Calculated properties

DFT (r2SCAN) predicts that Zn_In in rhombohedral ScInS₂ in R-3m (1 in 7) has a length of lattice vector a of 3.748 Å, a cell length c of 22.00 Å and a change in cell volume per atom of -1.812 %.

DFT-PBEsol predicts that monoclinic ordered ZnGa₁.₅Al₁.₅ in C2/m has a length of lattice vector a of 5.676 Å, a unit-cell edge length b of 15.92 Å, a cell length c of 4.013 Å, a mass density of 5.432 g cm⁻³, a mean nearest-neighbour distance of 2.792 Å and an avg. distance from Al to its 12 NNs of 2.843 Å.

DFT-PBEsol predicts that the (101) surface of Ti2TaNi2Al5 in P4/mbm (3.6 Å film) has a theoretical energy gap of 0.00 eV.

rVV10 predicts that monoclinic ordered Sn₀.₅Ge₀.₅In₂Te₄ in C2/m (remark: without LO-TO splitting) has a highest optical phonon frequency at Γ of 142 cm⁻¹.

DFT (r2SCAN) gives a neutral Si-on-Rh antisite (5-fold site) in MgRh6Si4 in P-6m2 (33-atom cell, from the pure elements) an E_f of 1.45 eV.

PET-OMat-S (machine-learned potential) gives orthorhombic TaPt₂Ni in Pmmn (remark: without LO-TO splitting) a highest optical phonon frequency at Γ of 208 cm⁻¹.

HISS predicts that Ag_Rh (next to 8 Cu and 4 Rh) in tetragonal Rh₃Cu₄ in I4/mmm (16.7% Ag) has a N(E) within ~0.4 eV of EF of 0.377 states/eV per atom.

DFT-PBEsol gives Cd_Al in rhombohedral CrFeCo₄Al₂ in R-3m (12.5% Cd) (remark: doubtful) a N(E) within ~0.4 eV of EF of 0.742 states/eV per atom, a near-EF spin polarization of 57.28 %, a total magnetization of the cell of 31.04 μ_B and a maximum site-projected spin moment of 2.716 μ_B.